Computed values

HSE06 run on Tl2VCl3F (space group No. 71) finished: calculated bandgap = 2.2 eV